According to r2SCAN, a random mixed crystal of LaLu0.75Sc0.25O3 (space group Pnma, orthorhombic) has an alloy formation energy relative to the end members of 5.4 meV per atom, an enthalpic interaction parameter of 0.144 eV per shared site, a D_calc of 7.64 g cm⁻³ and a relative volume deviation from Vegard's law of 0.1 %.
According to r2SCAN+rVV10 with HSE06 band edges, Mg-site Li in ordered Mg0.75Hg0.25Se (space group P-43m, cubic) has a number of unpaired spins in charge state +1 of 0.00, a number of unpaired spins in charge state 0 of 1 and a number of unpaired spins in charge state -1 of 0.00.
According to r2SCAN, the CsNa2BO3 (011) surface (space group Pmmn, orthorhombic) (outermost layer CsNa, subsurface O) has a direction-averaged surface stress (tensile positive) of 0.4 N/m.
According to r2SCAN, the (210) surface of Ga4As3P (space group P-43m) (ending in half a plane of As over 2 Ga) has a surface formation energy of 1.09 J m⁻².
According to r2SCAN with HSE06 band edges, a native O interstitial in Ba4Sn3O10 (space group I4/mmm, tetragonal) (remark: further charges may be stable) has an emission FWHM at 300 K for electron capture in charge state +1 of 0.67 eV.
According to r2SCAN, the (110) surface of Mn2FeB2 (space group P4/mbm) (ending in half a plane of B over Mn2B2) has an electron work function of 5.14 eV.
At the HSE06 level, N on O's site in InNbO4 (space group P2/c) (site 4g at 0.29 0.4 0.06) shows a zero-phonon line for electron capture in charge state 0 of 2.77 eV, a Franck-Condon shift dFC for capture of an electron by a center of charge 0 of 1.31 eV, a mean phonon energy of the q → q − 1 electron-capture transition with q = 0 of 59 meV, a Huang–Rhys factor S (lower bound, electron capture, q = 0) of 22.2, a classical ΔEb for nonradiative electron capture at charge 0 of 0.41 eV and a vertical emission energy for radiative electron capture by the 0 state of 1.46 eV.
According to r2SCAN with HSE06 band edges, Zr-site Nb in Ba6SrZr(BO3)6 (space group R-3, rhombohedral) (remark: further charges may be stable) has an emission FWHM at 300 K for hole capture in charge state 0 of 0.78 eV.
At the r2SCAN level, the Sc4In2O (101) surface (space group I4/mmm, tetragonal) (outermost layer Sc, subsurface In) shows an electron work function of 3.65 eV.
According to r2SCAN, a dilute solid solution of manganese in Cu3Al (space group Pmmn, orthorhombic) (remark: it replaces Al; with a chemical potential of -0.69 eV for the replaced atom) has a ΔH_sol (elemental solute reference) of 0.08 eV.
According to r2SCAN, the YAg(CO3)2 (001) surface (space group C2/c, monoclinic) (outermost layer O, subsurface O and CO) has an occupied surface-state energy relative to the VBM of 0.15 eV and a direction-averaged surface stress (tensile positive) of 1.8 N/m.
According to r2SCAN with HSE06 band edges, In on Ga's site in In7GaO12 (space group C2/c) (in the growth that favours it most) (remark: Its formation energy is below zero at every Fermi level, so either the crystal takes up this defect in bulk, or a competing phase that would limit it isn't listed) has a ΔEf(q = 0) with the Fermi energy at the VBM of -0.24 eV.
At the HSE06 level, the Ta–Al complex (Ta_Hf–Al_Hf) in ferroelectric orthorhombic HfO2 (remark: some electrons of Al_Hf–Ta_Hf(-3) may be the host's own) shows a triple acceptor level (3-/2-) above Ev of 5.35 eV and a triple acceptor level (3-/2-) below Ec of 0.73 eV.
At the r2SCAN level, the N-Nb2O5 (30-1) surface (outermost layer O, subsurface NbO2, from the bulk band edges) shows an electron affinity (EA) of 4.93 eV. When Nb2O5 (phase not stated) is measured, the electron affinity is 4.25 eV.
At the r2SCAN+U level, a random alloy of Ni0.375Zn0.625TiO3 (space group R-3) shows a volume of 10.2 Å^3/atom.
At the r2SCAN level, the Sr2Fe2OSe2F2 (103) surface (space group I4/mmm, tetragonal) (outermost layer FeO, subsurface Se, from the bulk band edges) shows an electron affinity (EA) of 3.61 eV.